Formula & System & Method & Remark & Shift of the onset of the O K-edge absorption (relative to the same atom without the defect) [eV] & Shift of the centroid of the O K-edge absorption (relative to the same atom without the defect) [eV] \\
\hline
low-density a-InGaZnO4 (ρ = 5.24 g/cm³) & O atom (neighbours Zn at 1.90 Å (which has 3 O), Ga at 1.96 Å (5 O), In at 2.23 Å (5 O), In at 2.49 Å (5 O); 3.26 Å from the defect) at an O vacancy (charge +2; the missing O was bonded to 1 Ga and 2 Zn; nearest metals Zn at 2.1 Å, Zn at 3.1 Å, Zn at 3.3 Å, Zn at 3.4 Å and In at 3.4 Å) & r2SCAN with a full core hole & such values missed their lab check; a learned potential made the glass; includes a lasting rearrangement of the glass & -0.35 & -0.08 \\